DFT results

RPBE on rescaled rev-vdW-DF2 geometries gives C in place of one Ru atom 3.0 Å below the Ru(10-10) surface (C relaxes off the site) (remark: the same calculation in rev-vdW-DF2 missed its lab check on pure metals) an E_sub (C from CH₄(g) − 2 H₂(g), Ru to Ru(s)) of 4.54 eV and an E_seg (vs. equivalent site 4.6 Å deep, negative when this site is preferred) of -0.14 eV.
LAK on r2SCAN geometries predicts that an O atom (bonded to 1 In, 1 Ga and 1 Zn; 2.95 Å from the defect) at an O vacancy holding one H (charge +1; as H on metal; the missing O was bonded to 1 In, 1 Ga and 2 Zn; nearest metals Ga at 1.9 Å, Zn at 2.3 Å, Zn at 2.4 Å, In at 2.5 Å and Zn at 3.2 Å) in amorphous InGaZnO4 (remark: such values missed their lab check; a learned potential made the glass) has a ¹⁷O quadrupole coupling C_Q (eQV_zz/h) of 5.13 MHz.
r2SCAN+rVV10 + spin-orbit coupling gives a vacancy of Sn beside a vacancy of S in free-standing monolayer 1T-SnS2 (remark: an unsure charge correction; such values missed their lab check) a transition level (2-/0) above E_v of 2.07 eV, a transition level (2-/0) below E_c of -0.11 eV and a (0/-2) charge transition level relative to the vacuum level of -5.04 eV.
r2SCAN predicts that the vacancy-As pair (VSi–AsSi) in low quartz (SiO₂) (charge -3, atom: As with 4 O at 1.61 to 1.75 Å, part of the defect) has an As Bader charge q (ground state) of 2.68 e.
rev-vdW-DF2 gives Nb(CH₂)(CH₃)₂Cl₂* → Nb(CH₃)₂Cl₂* + CH₂* on Si-terminated NbSi₂(101̄2) (remark: this method missed its lab check; a bond is so stretched that an adsorbate may be little more than its pieces; the barrier may be far too high, as the path may not begin at the reactant's lowest pose) a transition-state energy relative to the adsorbed reactant of 1.22 eV.
HSE06 on r2SCAN geometries gives an O atom (bonded to 1 In and 3 Zn; 3.09 Å from the defect) at an O vacancy holding one H (charge +1; as H on metal; the missing O was bonded to 3 In and 1 Zn; nearest metals Zn at 1.9 Å, In at 2.2 Å, In at 2.4 Å, In at 2.6 Å and In at 3.5 Å) in a-In–Ga–Zn–O with cation ratio In:Ga:Zn = 2:1:1 (remark: such values missed their lab check; a learned potential made the glass) a ¹⁷O quadrupole coupling C_Q (eQV_zz/h) of -3.45 MHz.
PBE0-D3(BJ) on r2SCAN+rVV10 geometries predicts that the reaction Hf-O + NH3 → Hf-NH2 + H-O of one molecule with one Hf-O bond in amorphous HfSiO4 (at one 1.93 Å bond picked for a low transition state, with the attacked Hf bonded to 6 O, and the leaving O to 2 Hf at an angle of 144° to the bond) (remark: a learned potential made the glass; the attacked bond doesn't fully break) has a calculated E_LUMO − E_HOMO at Γ for the TS cell of 6.62 eV and a calculated cell bandgap at the Γ point after the reaction of 6.63 eV.
rev-vdW-DF2 gives the formation of SiHOC(CH₃)(CHC(CH₃)(O))* and H* from SiH₂OC(CH₃)(CHC(CH₃)(O))* on MnP-structured RhSi(011) terminated by Si atoms (axes chosen so that b < a < c) a Si-H bond length in the transition state (breaking bond) of 2.03 Å, an imaginary frequency of the transition state (magnitude, rigid slab) of 323 cm⁻¹, a Bader charge on the adsorbate in the transition state (net) of -0.98 e and a ZPVE correction to the forward barrier height of -0.06 eV.
PBEsol on rescaled r2SCAN geometries gives a free-standing (110) nanofilm (thickness 0.21 nm) of RhAl (Pm3̄m, cubic) (1-atom-thick layer) a largest local magnetic moment on any atom of 0.43 Bohr magnetons, a lowest signed atom-resolved magnetic moment (positive along the largest moment) of -0.01 Bohr magnetons and a summed site magnetic moments Σm_i per 2-atom cell of 0.42 Bohr magnetons.
scalar-relativistic Hartree-Fock predicts that the beryllium–rubidium neutral-atom pair in isolation (head-on impact, CM-frame energies, lowest electronic state obtained) (remark: not checked against measurements) has a minimum internuclear distance at a collision energy of 1000 eV of 0.3404 Å and a minimum internuclear distance at a collision energy of 3000 eV of 0.1984 Å.
HSE06 on r2SCAN geometries predicts that an O atom (bonded to 3 In and 1 Zn; 2.96 Å from the defect) at interstitial H (charge -1; as a hydroxyl; nearest metals Zn at 2.4 Å, In at 2.5 Å, In at 2.6 Å, In at 2.9 Å and In at 3.1 Å) in amorphous In-Ga-Zn oxide (In:Ga:Zn = 5:1:3) (remark: such values missed their lab check; a learned potential made the glass; it may ionize in a larger cell; metals trap two of the electrons, and in HSE06 such forms are almost never as stable as charge +1; includes a lasting rearrangement of the glass) has a ¹⁷O quadrupole coupling C_Q (eQV_zz/h) of -1.81 MHz.
r2SCAN+rVV10 predicts that tetragonal (P42/nmc) Hf₀.₅Zr₀.₅O₂:Be with Be at a cation-site fraction of 9.38% and compensating V_O at an O-site fraction of 4.69% (zero pressure, one Zr₁₅Hf₁₄Be₃O₆₁ SQS) (remark: this method missed its lab check) has an energy referenced to the polar Pca21 structure of -70.1 meV per formula unit.
r2SCAN on HSE06 geometries gives a Cu-for-Ti substitution (CuTi) in rutile TiO₂ (charge +2, spin 5/2, about C1 symmetry, nucleus: O with 3 Ti at 1.91 to 2.00 Å, 3.51 Å from the atom with the most spin, mean of 2 alike) (remark: a lower, rearranged state exists; in a test radical the isotropic part was over 25% off the all-electron value) an isotropic part of the ¹⁷O hyperfine tensor of -1.70 MHz and an anisotropic ¹⁷O hyperfine coupling constant b (A∥ = a + 2b) of -1.23 MHz.
r2SCAN+rVV10 gives layered hexagonal (held flat) Al0.75Sc0.25N with Mg on 4.17% of the cation sites and O on 4.17% of the anion sites (stress-free, one quasi-random Al34Sc12Mg2N46O2 cell) an effective coordination number of nitrogen of 4.6, an average bond distance of N to its bonded neighbors of 1.996 Å, an effective coordination number of oxygen of 4.1 and an average bond distance of O to its bonded neighbors of 2.018 Å.
r2SCAN + a wind-force scattering model gives the vacancy-mediated Cu self-diffusion jump in CuAl₂ (I4/mcm, tetragonal) (2.4 Å hop along (0, 0, -0.5) in fractional coordinates) (remark: this method missed its lab check) an electron-wind coefficient K = Z*_wind ρ for current along the jump (negative for a push along the electron flow) of -163 micro-ohm cm.
r2SCAN-D4/SMD//B3LYP-D4 gives the aqueous oxidation of the Si-Si bond of SiH(SiH3)(OH)-SiH3 (a cluster model of silicon) by HO2⁻ (3 further explicit waters, etchant at 1 mol/L, multistep oxidation) (remark: this method missed its lab check) a free energy of activation ΔG_act (25 °C, max. rise from reactants or any prior minimum) of 33.1 kJ mol⁻¹ and a lg(k/s⁻¹) per bond from Eyring theory at 25 °C and c(etchant) = 1 mol/L of 7.0.
r2SCAN+rVV10//rev-vdW-DF2 predicts that the surface reaction SiClF₃(a) → SiClF₂(a) + F(a) on the Si termination of hexagonal MoSi₂(101̄1) (remark: the same calculation in rev-vdW-DF2 missed its lab check) has a transition-state energy relative to the adsorbed reactant of 1.03 eV and an E_a,app (from the gas-phase reactant) of 0.73 eV.
r2SCAN+rVV10 gives the NH₂/m-ZrO₂(1̄11) adsorption system, fluorinated surface with 18.0 fluorine atoms/nm² (molecularly adsorbed at 0.75 per nm²) (remark: the surface is metastable, as it has a lower form) a shortest interfacial N-Zr bond, adsorbate N to substrate Zr of 2.38 Å and a largest adsorption-induced change in N-H bond length of -0.006 Å.
transition-state theory on r2SCAN+rVV10 gives the reaction Ta(NtBu)(NMe2)3 → C10H26N4Ta* + H* (by C-H scission; Ta(NtBu)(NMe2)3 = (tert-butylimido)tris(dimethylamido)tantalum) at a full inhibitor layer of butanethiol (bound by BuSH → C4H9* + S* + ½ H2; 2.7 per nm²) on clean W(110) surface (lateral cell area 1.48 nm², under 10 Pa of gas) (remark: not checked against measurements; assumes that the H is carried off; with estimated vibrations) a log10 of net reaction events per site per second at 150 °C, disregarding competing reactions of -10.2, a log10 of net reaction events per site per second at 250 °C, disregarding competing reactions of -9.6 and a log10 of net reaction events per site per second at 350 °C, disregarding competing reactions of -9.1.
PBE0-D3(BJ)//ωB97X-D3(BJ) predicts that the gas-phase dissociation BH3(OH2) → BH2(OH2) + H (remark: not checked against measurements) has a 0 K bond dissociation energy of 4.20 eV.
r2SCAN gives an O atom (bonded to 2 Ga and 1 Zn at 1.85 to 2.01 Å) in a-In–Ga–Zn–O with cation ratio In:Ga:Zn = 1:3:2 (quenched, defect-free, sample ID 5) (remark: such values missed their lab check; a learned potential made the glass) a ¹⁷O quadrupole coupling C_Q (eQV_zz/h) of 3.98 MHz and a η_Q of 0.58.
r2SCAN+rVV10 predicts that the etch step (*N)2(*NH)SnF + HF(g) → (*N)2SnF2···*NH2 (HF adding across the Sn-N back bond (to *NH); Sn in place of the reacting Si atom) on β-Si₃N₄(0001) with surface group densities of 6.0 nm⁻² for NH₂ and 6.0 nm⁻² for NH (1.50 nm² surface cell) (remark: the saddle may be that of another motion; charges from the smooth valence density) has a total Bader charge of the gas-derived atoms at the transition state of -0.11 e.
r2SCAN+rVV10 predicts that O_N at the 180° domain wall parallel to (101̄0) in hexagonal wurtzite AlN (zigzag inversion domain boundary (IDB*), charge state q = +1, one defect per 93 Å² of wall, planar wall motion) (remark: not checked against measurements) has a domain-wall motion barrier without the defect, for the same wall area of 3.109 eV.
HSE06 gives O vacancy in the vicinity of the a-InGaZnO₄/a-SiO₂ interface (model no. 2) (1.8 Å into the amorphous SiO2 from interface 1, total charge 0, reaction: Si-Si + HF → Si-F + H-Si) (remark: one path at one site in one model; may include a change elsewhere in the stack; not checked against measurements) a ΔE_TS vs. neutral site + HF(g) of 0.93 eV and a final-state energy, E_FS, with the bare neutral site and HF in the gas phase as the energy zero of -2.86 eV.